Calculated properties

At the B3LYP-D4/C-PCM level, the aqueous-phase TS2 for Si-N bond dissociation of the silicon nitride cluster Si(OH)3-NHSiH3 by F⁻ (6 further explicit waters, etchant at 1 mol/L, associative path; at this point: H transfer) shows a Si-N distance (bond to the leaving group) of 1.901 Å and a magnitude of the imaginary frequency of 1022 cm-1.

At the rev-vdW-DF2 level, the band of the bend of OH bonded to Si (mixed with the Si-O stretch of OH bonded to Si; motion of the slab's own bonds; the lower in wavenumber of 2 such; 4 modes per cell) at the reacting site before the step O-MoOCl3* + NH3 → O-MoOCl2(NH2)* + HCl (earlier: MoOCl4 binds at O-H and loses Cl as HCl) on Q³ α-cristobalite SiO2(101) surface (4.9 SiOH nm⁻²) (cell covering 1.6 square nanometres) (remark: not checked against measurements) shows an infrared intensity (per cell, field normal to the surface) of 120 km/mol.

According to HSE06-D3(BJ) on r²SCAN+rVV10 geometries, a bilayer of H-MoSTe (S-Mo-Te from the bottom) in AbA BcB stacking (anion positions in capital letters, lowest atomic plane first) (remark: not checked against measurements; rough, as the gap is nearly or fully closed) has an electrostatic potential step (vacuum above minus below) of 2920.4 mV.

At the r²SCAN+rVV10 level, the polar Pca2₁ phase of ZrO2 with 12.5 cat.% Sc and 6.25 cat.% Mo (unstressed, a single quasi-random Zr26Sc4Mo2O64 supercell, uniform P reversal in which polar and spacer layers trade places) shows a mean travel of the anions relative to the cations of 0.517 Å and an effective charge of an anion over its travel of -1.96 e.

At the harmonic transition-state theory on optB88-vdW//rev-vdW-DF2 level, the reaction HCOOH* → HCO* + OH* on Ir(211) precovered with 12.8 F per nm² (1.09 nm² cell) (remark: the same calculation in rev-vdW-DF2 missed its lab check on clean surfaces' barriers; the layer rearranges into a higher form than its reference, and a lower one may exist; the barrier may be too high, as the path starts above the reactants' lowest state) shows a log10 of the backward rate constant in s⁻¹ (300 °C, per site at unit coverages) of 5.4.

At the HSE06 (relaxed in HSE06) level, H at an interstitial site in amorphous In-W oxide (In:W = 14:1 at. ratio) (Δμ = 0 relative to ½H2, E_F = CBM, sample 2 with 156 atoms) (remark: a learned potential made the glass; the activation energy is too high, to judge by measurements on In-Ga-Zn oxides) shows a lowest formation energy plus long-range migration barrier (charge +1) of 0.00 eV.

At the r²SCAN molecular dynamics level, a knocked-on hafnium atom in HfO2 (m-phase (baddeleyite), a < b < c, β = 99°, 7 oxygen neighbours, supercell of 192 atoms at 0 K, launched ~3° off one bond's line, facing away from that neighbour, 16° from pointing at a bonded neighbour, angle to c 68°, closest approach of the path line 0.6 Å to the O atom 2.1 Å ahead, single 61.6 eV recoil event) shows a potential energy over the perfect crystal's (at 1041.82 fs) of 17.72 eV and a potential energy over the perfect crystal's (at 1563.05 fs) of 12.51 eV.

According to DFT-HSE06, interstitial O near the Al2O3–GaAs(001) interface (Ga-terminated GaAs) (1.0 Å into the amorphous Al2O3 from interface 2, the lower cation-terminated (001) face of GaAs against Al2O3, bonded to 1 Al + 2 Ga at charge +2, bonded to 1 Al + 2 Ga at charge -2, Fermi level at the VBM of GaAs, against O2 molecules) (remark: one site in one model; the defect moves or rebonds away from this site; its depth differs with its charge; not checked against measurements) has a formation energy (charge +2) of -1.86 eV.

At the DFT-HSE06 level, the La-vacancy pair (LaAl–VO) in corundum (Al2O3) (charge +1, spin 1/2, about C1 symmetry, nucleus: O with 4 Al at 1.85 to 1.98 Å, 1.95 Å from the atom with the most spin) shows a principal ¹⁷O hyperfine value (smallest in size) of -44.7 MHz, a principal ¹⁷O hyperfine value (middle in size) of -44.8 MHz, a principal ¹⁷O hyperfine value (largest in size) of -66.9 MHz and a core-polarization part of the isotropic ¹⁷O hyperfine coupling of 5.09 MHz.

At the HSE06 ΔSCF on r²SCAN geometries level, a Zn atom (neighbours O at 1.95, 1.97 and 2.04 Å; H at 1.61 Å; nearest metal Zn at 2.80 Å; 1.61 Å from the defect) at an O vacancy holding two H (charge 0; as two H on metals; the missing O was bonded to 1 In and 2 Zn; nearest metals Zn at 1.9 Å, In at 2.1 Å, Zn at 2.1 Å, Zn at 2.8 Å and Zn at 3.0 Å) in In-Ga-Zn oxide (amorphous, 5:1:6 metal atomic ratio) (remark: not checked against measurements; a learned potential made the glass; includes a lasting rearrangement of the glass) shows a core-level Zn 2p binding-energy shift (relative to its element's mean in the defect-free film) of 0.15 eV.

According to DFT-r2SCAN, an Sn atom inserted into amorphous Ni60Nb40 (inserted into the largest voids, then relaxed, average over sites) (remark: this method missed its lab check; a learned potential made the glass; other atoms move most in some hops; single hops understate the barrier to diffusion) has a barrier of the easiest single hop of 1.49 eV.

At the DFT-r2SCAN level, an extra F atom in amorphous W4N (in one cell, at the most stable site, with nearby atoms W 2.11, W 2.12, W 2.27 Å away) (remark: a most stable site has a host atom moved to another place, and a lower one may have been missed; a learned potential made the glass) shows a vibrational frequency of F in the fixed host (lowest of three modes) of 215 cm⁻¹, a vibrational frequency of F in the fixed host (middle of three modes) of 384 cm⁻¹ and a vibrational frequency of F in the fixed host (highest of three modes) of 427 cm⁻¹.

At the RPBE//rev-vdW-DF2 level, the formation of N(CH3)2* and NH2* from (CH3)2NNH2* on rhodium (111) precovered with CO at an areal density of 9.9 × 10¹⁴ cm⁻² (1.01 nm² of surface per periodic cell) (remark: the surface itself rearranges; the layer rearranges into a higher form than its reference, and a lower one may exist; the saddle is mainly another motion than the bond's breaking; the reactant is unbound in this method, so this means little) shows an activation barrier from the adsorbed reactant of 1.50 eV.

According to LC-ωPBE, a Ga dangling bond (backed by three N) near the interface of SiO2 on the polar faces of Al0.25Ga0.75N (0.6 Å into the Al0.25Ga0.75N from interface 1, the metal face, (0001), of Al0.25Ga0.75N against SiO2, total charge 0, reaction: among the atoms of Ga• + HCl, a step that breaks Ga-Cl, Ga-H, Ga-O and Cl-H and forms Al-Cl and O-H) (remark: one path at one site in one model; a more direct path may be much lower; not checked against measurements) has a forward barrier of 0.07 eV and a reverse barrier of 0.96 eV.

According to RPBE on r²SCAN geometries, Hf diffusing by the vacancy mechanism in trigonal Nb2N (P-31m) (on the Nb sublattice, in a pair with one Nb vacancy) (remark: the same calculation in r2SCAN missed its lab check) has an activation energy of diffusion at a fixed vacancy concentration of 2.99 eV.

At the ωB97X-D3(BJ) level, the transition state of the gas-phase ligand exchange Ti(N(CH3)2)3Cp + Zn(C2H5)2 → Ti(N(CH3)2)2(C2H5)Cp + Zn(N(CH3)2)(C2H5) (reaction path with 2S+1 = 1) shows a magnitude of the imaginary frequency of 46 cm-1 and a total Hirshfeld charge on the first reactant's atoms of -0.05 e.